Computed values

| crystal | symmetry | system | method | remark | result |
|---|---|---|---|---|---|
| single Pt atom adsorbed on graphene | - | adsorbed without reacting with the surface | DFT (PBEsol) | the same calculation in r2SCAN+rVV10 missed its lab check; the program warned about an electronic state | binding energy against the free atom (positive if bound) 2.11 eV |
| a-SiO<sub>2</sub> slab with 4.1 surface OH per nm² | - | reaction O-H* + PH3 → O-PH2* + H2, supercell area of 1.45 nm² | r²SCAN+rVV10 | not checked against measurements; one patch of a glass that a learned potential made; the slab has a lower form | reaction energy (from the separated reactants to the adsorbed products) 0.05 eV; reaction energy (from the separated reactants to the separated products) 0.12 eV; desorption energy of the gaseous product 0.07 eV |
| P-doped amorphous SiO2 (PSG) with eight Si atoms for every P atom (simulation cell Si<sub>32</sub>P<sub>4</sub>O<sub>74</sub>) | - | reaction P-O + H2O → P-OH + H-O of one molecule with one P-O bond, at one 1.58 Å bond picked for a low transition state and for a low product, with the attacked P bonded to 4 O, and the leaving O to 1 P and 1 Si at an angle of 147° to the bond | PBE0-D3(BJ) on r²SCAN+rVV10 geometries | not checked against measurements; the glass is a bond-switching model | energy of the molecule beside the bond before it reacts (relative to the free gas and the empty glass) -0.48 eV |
| H loss from CH<sub>2</sub>NH<sub>2</sub>* to give CH<sub>2</sub>NH* and H* on the Si-terminated (210) facet of TiSi (axis convention b < c < a) | - | - | RPBE//rev-vdW-DF2 | not checked against measurements | reaction energy (each species adsorbed separately) 0.21 eV |
| N diffusing outward at the Cu(100) surface | - | N areal density 1.7 nm⁻², from the energetically preferred site 2.15–4.3 Å below the surface to that in the top 2.15 Å | r²SCAN+rVV10 + harmonic transition-state theory on rescaled rev-vdW-DF2 geometries and vibrations | - | log10 of the rate constant in s⁻¹ (200 °C) 2.5; log10 of the rate constant in s⁻¹ (300 °C) 4.4; log10 of the rate constant in s⁻¹ (400 °C) 5.7 |
| 2H-tungsten diselenide | - | Ge at the W position | r²SCAN+rVV10 with HSE06 band edges | such peaks were too low in GaN | emission peak if radiative (hole capture at charge -2) 0.81 eV |
| Rh self-diffusion along the coincidence interface of Rh(111) with N-terminated WC-type TaN(0001) | - | matched at 16:13 surface cells, rotated by 13.9°, TaN strained by 1.5% and 1.5% | DFT (PBEsol) | the same calculation in r2SCAN missed its lab check; an idealized interface | activation energy including any defect formation (along [-101]) 2.33 eV; activation energy including any defect formation (along [1-21]) 2.33 eV |
| a shorted capacitor of monoclinic (P21/c) ZrO2 (001) between Si-ended CoSi2(001) electrodes | - | 8 cation planes thick, clamped to the polar phase's lattice, twofold axis a along the polar phase's long axis, fluorite-type CoSi2 strained to fit the film, abrupt single-domain model, at the wider of its two interfaces | r²SCAN+rVV10 | not checked against measurements; the film reconstructed here | distance from the film's outermost cations to the electrode's first plane 2.62 Å; buckling of the electrode's first plane 0.13 Å; Bader charge of the nearer half of the electrode 2.73 e/nm²; mean Bader charge of the film's outermost O -1.50 e; greatest height of the film's O beyond its outermost cations 0.99 Å |
| TaSi<sub>2</sub> (tantalum disilicide) | P6<sub>2</sub>22 | randomly placed Si atoms on Ta sites, 37% of Ta sites, equivalent to 12.2 per 100 total lattice sites, no thermal vibrations, isotropic average | LDA + Kubo-Greenwood on PBEsol geometries | not checked against measurements; the lattice partly rebuilt itself on relaxing | residual resistivity 164 μΩ cm; residual resistivity per defect concentration 13 μΩ cm per % of sites |
| Cl-passivated Si(001)-(2×1) with rebonded SB step edges | - | reaction SiH2(g) + Cl* → SiH2Cl* (insertion in a surface bond) at a surface Si atom that is rebonded to a step, surface supercell of 4.73 nm² | r²SCAN+rVV10 | not checked against measurements; a higher saddle may lie on the way; a structure isn't fully relaxed | transition-state energy (relative to the separated reactants) -0.59 eV |
| C<sub>2</sub>H<sub>3</sub>O<sub>3</sub>⁻ binding to [In(H<sub>2</sub>O)<sub>6</sub>]³⁺ in water to give [In(C<sub>2</sub>H<sub>3</sub>O<sub>3</sub>)(H<sub>2</sub>O)<sub>4</sub>]²⁺ with release of 2 H<sub>2</sub>O | - | ligand, in any protonation state: glycolate | ωB97M-V/C-PCM//B3LYP-D4 with no outer waters | the same calculation in ωB97M-V/SMD missed its lab check | log10 of the binding constant at 25 °C 15.9 |
| antipolar o-ZrO<sub>2</sub> (Pbca) with 6.25% of cation sites occupied by La and 6.25% by Ta | - | fully relaxed, single Zr<sub>28</sub>La<sub>2</sub>Ta<sub>2</sub>O<sub>64</sub> SQS | HSE06 on r²SCAN+rVV10 geometries | not checked against measurements | energy relative to the polar Pca21 phase -7.4 meV per formula unit |